Calculated properties

* In3PtAu2 [P4/mmm]: DFT (PBEsol) (remark: without LO-TO splitting) highest optical phonon frequency at Γ 167 cm^-1
* HgBr2 [Cmc21], at 3 GPa: rev-vdW-DF2 (remark: without LO-TO splitting) highest optical phonon frequency at Γ 160 cm^-1
* Ni5CuAl4 [P4/mmm]: HSE06 hybrid DFT (remark: without LO-TO splitting) highest optical phonon frequency at Γ 363 cm^-1
* Fe8Li3ZnGe4 [I4/mmm]: MACE-MPA-0 (machine-learned potential) (remark: without LO-TO splitting) highest optical phonon frequency at Γ 461 cm^-1
* UAsTe [P4/nmm]: MACE-MPA-0 (machine-learned potential) (remark: without LO-TO splitting) highest optical phonon frequency at Γ 161 cm^-1
* Hf2FeCu3Al2 [P3m1]: PET-OMat-S (machine-learned potential) (remark: without LO-TO splitting) highest optical phonon frequency at Γ 336 cm^-1
* PtAl4Sn [P4/mmm]: BEEF-vdW (remark: without LO-TO splitting) highest optical phonon frequency at Γ 323 cm^-1
* Ti4InSiC2 [P-6m2]: HSE12s (remark: without LO-TO splitting) highest optical phonon frequency at Γ 659 cm^-1